DFT results

Q: What does r²SCAN (VASP, relaxed, arrangements: 6) give for the Si jump along O-Si⁴⁺-O around site 12 (Si-O-Si bond angles of 128° and 127°) in Si(110)/SiO2 interface model D?
A: The E_form vs. the atom in crystalline Si is 3.46 eV.